DFT results

Task: estimate the PBEsol + Kubo-Greenwood result for randomly placed Si vacancies in cubic Mo3Si (space group Pm-3n, No. 223) (concentration 48% on the silicon sublattice, 12.0 per 100 sites overall, frozen ions, orientationally averaged) (remark: not checked against measurements).
Answer: residual (zero-temperature) resistivity 87.0 micro-ohm cm and ρ_res/c (c = defect concentration) 7.3 μΩ cm per % of sites

Task: estimate the r2SCAN + Kubo-Greenwood on PBEsol geometries result for randomly placed interstitial C atoms in Ta (space group Im-3m) (3.0 per 100 lattice sites, atoms at rest, averaged over directions) (remark: not checked against measurements).
Answer: residual (zero-temperature) resistivity 15.6 micro-ohm cm and ρ_res/c (c = defect concentration) 5.2 μΩ cm per % of sites

Q: What does PBEsol + Kubo-Greenwood give for randomly placed Si atoms on Rh sites in orthorhombic RhSi (space group Pnma, No. 62) (concentration 24% on the rhodium sublattice, 12.0 per 100 sites overall, frozen ions, orientationally averaged) (remark: not checked against measurements; the host has few or slow carriers, so it may be off severalfold; a cell changed shape, which a film might not allow)?
A: The residual (zero-temperature) resistivity is 269 micro-ohm cm and the ρ_res/c (c = defect concentration) is 22 μΩ cm per % of sites.

Task: estimate the r2SCAN + Kubo-Greenwood on PBEsol geometries result for randomly placed Si atoms on W sites in tetragonal W2N (space group I4_1/amd, No. 141) (concentration 5% on the tungsten sublattice, 3.1 per 100 sites overall, frozen ions, orientationally averaged) (remark: not checked against measurements; many defects may have changed form on relaxing).
Answer: residual (zero-temperature) resistivity 75.9 micro-ohm cm and ρ_res/c (c = defect concentration) 24 μΩ cm per % of sites

Q: What does LDA + Kubo-Greenwood on PBEsol geometries give for amorphous Ir80C20 (melt-quenched, atoms at rest) (remark: the same calculation in r2SCAN missed its lab check on glasses; some light atoms bonded to each other; not fully relaxed; a learned potential made the glass)?
A: The residual electrical resistivity ρ_res is 114 micro-ohm cm.

Q: What does LDA + Kubo-Greenwood on PBEsol geometries give for randomly placed Ru vacancies in cubic RuAl (space group Pm-3m, No. 221) (concentration 24% on the ruthenium sublattice, 11.8 per 100 sites overall, frozen ions, orientationally averaged) (remark: not checked against measurements)?
A: The residual (zero-temperature) resistivity is 74.5 micro-ohm cm and the ρ_res/c (c = defect concentration) is 6.3 μΩ cm per % of sites.

Q: What does PBEsol + Kubo-Greenwood give for randomly placed Ir vacancies in cubic IrAl (space group Pm-3m, No. 221) (concentration 24% on the iridium sublattice, 11.8 per 100 sites overall, frozen ions, orientationally averaged) (remark: not checked against measurements; spin-orbit coupling, which is left out, would probably raise it)?
A: The residual (zero-temperature) resistivity is 131 micro-ohm cm and the ρ_res/c (c = defect concentration) is 11 μΩ cm per % of sites.

Q: What does LDA + Kubo-Greenwood on PBEsol geometries give for a-Ta30Al45N25 (prepared by melt quenching, static atoms) (remark: the same calculation in r2SCAN missed its lab check on glasses; a learned potential made the glass)?
A: The residual electrical resistivity ρ_res is 240 micro-ohm cm.